First-principles data

kesterite SnCu2MgSe4, point defect Pb_Sn, 1 out of 4 | MACE-MPA-0 (machine-learned potential) | substitution energy: 0.63 eV
orthorhombic CuGeO3 (space group Pmma), Pt substituting for Cu, 1 in 6 | rVV10 (remark: not the ground state) | substitution energy: 1.11 eV
Pd4La3Ge4 (space group C2/m), point defect Ga_Ge (5-fold site), 1 out of 12 | DFT (PBEsol) | substitution energy: 0.19 eV
Ti10Ge3Si3 (space group Amm2), point defect Sb_Si (site 2 of 2), 1 out of 6 | DFT-LDA (remark: doubtful: it includes the strain energy of another functional's geometry) | substitution energy: 0.81 eV
CuNaKAs (space group P21/m), point defect Cd_Cu, 1 out of 8 | PET-OMat-S+D3(BJ) (machine-learned potential) | substitution energy: 0.38 eV
PtZnSr3O6 (space group R-3c), point defect Sb_Pt, 1 out of 4 | HSE06 hybrid DFT (remark: doubtful: it includes the strain energy of another functional's geometry) | substitution energy: -0.12 eV
PdP3 (space group Im-3), As substituting for P, 1 in 24 | r2SCAN meta-GGA | substitution energy: 0.26 eV
AlLaLi2O4 (space group I-42m), point defect Zn_Li, 1 out of 8 | DFT (PBEsol) | substitution energy: 3.92 eV
Au2KPSe4 (space group I222), point defect Ge_P, 1 out of 4 | SevenNet-0 (machine-learned potential) (remark: doubtful: it relaxed to a cell whose proportions differ from the given one's by over 8%) | substitution energy: -0.57 eV
Pt6LaGe3Si (space group P-6m2), point defect Au_Pt (11-fold site), 1 out of 18 | DFT (PBEsol) | substitution energy: 1.14 eV
BiZn2SbO6 (space group R-3), point defect N_O, 1 out of 18 | SevenNet-0 (machine-learned potential) | substitution energy: 3.77 eV
SnPb7S8 (space group I4/mmm), point defect Sb_Pb (site 1 of 2), 1 out of 14 | DFT-LDA (remark: doubtful: it includes the strain energy of another functional's geometry) | substitution energy: 1.39 eV
Al7InN8 (space group Pm), point defect C_N (site 2 of 8), 1 out of 16 | DFT-LDA (remark: doubtful: it includes the strain energy of another functional's geometry) | substitution energy: 5.27 eV
InZnPd2 (space group P4/mmm), point defect Hg_In, 1 out of 8 | r2SCAN meta-GGA | substitution energy: 0.58 eV
Ag2B2S3Se (space group C2), point defect Te_S (site 2 of 2), 1 out of 12 | r²SCAN+D3(BJ) (remark: doubtful: it includes the strain energy of another functional's geometry) | substitution energy: 1.48 eV
AlCuAg2 (space group P4mm), point defect Zn_Al, 1 out of 8 | HSE06 hybrid DFT | substitution energy: 0.21 eV